Calculations on the aqueous conversion of [Co(C2H3O2)2(H2O)4] (octahedral, quartet, ligand bound by 2 carboxyl O) to [Co(C2H3O2)2(H2O)3] (octahedral, quartet, ligand bound by 3 carboxyl O) (balanced by liquid water; ligand, in any protonation state: acetate) with PBE0-D3(BJ)/SMD//B3LYP-D4 with no outer waters (remark: not checked against measurements) yield a standard ΔG at 25 °C of -5.7 kJ/mol.
With PBE0-D3(BJ)/SMD//B3LYP-D4 with no outer waters, we obtain for the aqueous conversion of [ZnCl3(H2O)]⁻ (tetrahedral, singlet) to [ZnCl3]⁻ (trigonal planar, singlet) (balanced by liquid water) (remark: not checked against measurements) a standard ΔG at 25 °C of 14.2 kJ/mol.
Calculations on the aqueous conversion of [Cu(C3H3NS)(H2O)5]²⁺ (octahedral, doublet, ligand bound by 1 ring N) to [Cu(C3H3NS)(H2O)3]²⁺ (square planar, doublet, ligand bound by 1 ring N) (balanced by liquid water; ligand, in any protonation state: thiazole) with r2SCAN-D4/SMD//B3LYP-D4 with no outer waters (remark: not checked against measurements) yield a standard ΔG at 25 °C of 27.7 kJ/mol.
Calculations on the aqueous conversion of [NiCl3(H2O)3] (octahedral, doublet) to [NiCl3(H2O)2] (square pyramidal, quartet) (reaction balanced with liquid water) with r2SCAN-D4/SMD//B3LYP-D4 with no outer waters (remark: not checked against measurements; spin-contaminated) yield a standard ΔG at 25 °C of 61.0 kJ/mol.
With r2SCAN-D4/SMD//B3LYP-D4 with no outer waters, we obtain for the aqueous conversion of [Ce(C6H5O7)(H2O)6] (capped square antiprismatic, doublet, ligand bound by 1 alcohol OH and 2 carboxyl O, protonated at coordinated alcohol O) to [Ce(C6H5O7)(H2O)5] (dodecahedral, doublet, ligand bound by 1 alcohol OH and 2 carboxyl O, protonated at coordinated alcohol O) (balanced by liquid water; ligand, in any protonation state: citrate) (remark: not checked against measurements; Ce's f orbital was held fixed, which can move it by several kJ/mol) a standard ΔG at 25 °C of -1.1 kJ/mol.
Calculations on the aqueous conversion of [Ti(C6H4O2)2(H2O)2] (distorted octahedral, singlet, ligand bound by 4 phenolic O) to [Ti(C6H4O2)(C6H5O2)(OH)(H2O)2] (octahedral, singlet, ligand bound by 3 phenolic O, protonated at phenolic O) (balanced by liquid water; ligand, in any protonation state: catecholate) with r2SCAN-D4/SMD//B3LYP-D4 with no outer waters (remark: not checked against measurements) yield a standard ΔG at 25 °C of 12.4 kJ/mol.
Calculations on the aqueous conversion of [Sr(C4H4O6)(H2O)7] (capped square antiprismatic, singlet, ligand bound by 2 carboxyl O, protonated at alcohol O ×2) to [Sr(C4H4O6)(H2O)5] (dodecahedral, singlet, ligand bound by 2 alcohol OH and 1 carboxyl O, protonated at coordinated alcohol O ×2) (balanced by liquid water; ligand, in any protonation state: L-tartrate) with r2SCAN-D4/SMD//B3LYP-D4 with no outer waters (remark: not checked against measurements) yield a standard ΔG at 25 °C of -10.3 kJ/mol.
With PBE0-D3(BJ)/SMD//B3LYP-D4 with no outer waters, we obtain for the aqueous conversion of [Ge(OH)2(H2O)] (trigonal pyramidal, singlet) to [Ge(OH)2(H2O)2] (seesaw, singlet) (reaction balanced with liquid water) (remark: not checked against measurements) a standard ΔG at 25 °C of 16.5 kJ/mol.
Calculations on the aqueous conversion of [Cu(CH4N2S)(H2O)5]²⁺ (octahedral, doublet, ligand bound by 1 S) to [Cu(CH4N2S)(H2O)4]²⁺ (square pyramidal, doublet, ligand bound by 1 S) (balanced by liquid water; ligand, in any protonation state: thiourea) with LC-ωPBE-D3(BJ)/SMD//B3LYP-D4 with no outer waters (remark: not checked against measurements; a structure keeps a stray imaginary mode) yield a standard ΔG at 25 °C of -8.4 kJ/mol.
Calculations on the aqueous conversion of [Hg(C2H7NO)(H2O)3]²⁺ (square pyramidal, singlet, ligand bound by 1 alcohol OH and 1 amine N, protonated at coordinated alcohol O) to [Hg(C2H7NO)(H2O)4]²⁺ (square pyramidal, singlet, ligand bound by 1 amine N, protonated at alcohol O) (balanced by liquid water; ligand, in any protonation state: ethanolamine) with ωB97M-V/SMD//B3LYP-D4 with 12 explicit outer waters and a learned potential's vibrations (remark: not checked against measurements; unsure by about 10 kJ/mol) yield a standard ΔG at 25 °C of 22.0 kJ/mol.
With ωB97M-V/SMD//B3LYP-D4 with no outer waters, we obtain for the aqueous conversion of [NiF2(H2O)4]⁺ (octahedral, doublet) to [NiF2(H2O)4]⁺ (octahedral, quartet) (remark: not checked against measurements) a standard ΔG at 25 °C of 38.9 kJ/mol.
Calculations on the aqueous conversion of [Sn(C2H8N2)(H2O)2]²⁺ (distorted seesaw, singlet, ligand bound by 2 amine N) to [Sn(C2H9N2)(OH)(H2O)3]²⁺ (square pyramidal, singlet, ligand bound by 1 amine N, protonated at amine N) (balanced by liquid water; ligand, in any protonation state: ethylenediamine) with PBE0-D3(BJ)/SMD//B3LYP-D4 with no outer waters (remark: not checked against measurements) yield a standard ΔG at 25 °C of 20.3 kJ/mol.
Calculations on the aqueous conversion of HSO3⁻ (singlet, protonated at O) to HSO3⁻ (singlet, protonated at S) (ligand, in any protonation state: sulfite) with PBE0-D3(BJ)/SMD//B3LYP-D4 with no outer waters (remark: not checked against measurements) yield a standard ΔG at 25 °C of -12.4 kJ/mol.
With LC-ωPBE-D3(BJ)/SMD//B3LYP-D4 with no outer waters, we obtain for the aqueous conversion of [Hf(HPO4)(OH)4(H2O)]²⁻ (octahedral, singlet, ligand bound by 1 phosphoryl O, protonated at phosphoryl O) to [Hf(H2PO4)(OH)5]²⁻ (octahedral, singlet, ligand bound by 1 phosphoryl O, protonated at phosphoryl O ×2) (balanced by liquid water; ligand, in any protonation state: phosphate) (remark: not checked against measurements) a standard ΔG at 25 °C of 8.4 kJ/mol.
With ωB97M-V/SMD//B3LYP-D4 with no outer waters, we obtain for the aqueous conversion of [WO2(O2)(OH)]⁻ (roughly trigonal bipyramidal, singlet, ligand bound by 2 O) to [WO2(O2)(OH)(H2O)]⁻ (octahedral, singlet, ligand bound by 2 O) (balanced by liquid water; ligand, in any protonation state: peroxide) (remark: not checked against measurements) a standard ΔG at 25 °C of 19.9 kJ/mol.
Calculations on the aqueous conversion of [Cu(H3SiO4)(H2O)5]⁺ (octahedral, doublet, ligand bound by 1 O, protonated at O ×3) to [Cu(H3SiO4)(H2O)3]⁺ (square planar, doublet, ligand bound by 1 O, protonated at O ×3) (balanced by liquid water; ligand, in any protonation state: silicate) with PBE0-D3(BJ)/SMD//B3LYP-D4 with no outer waters (remark: not checked against measurements) yield a standard ΔG at 25 °C of 0.1 kJ/mol.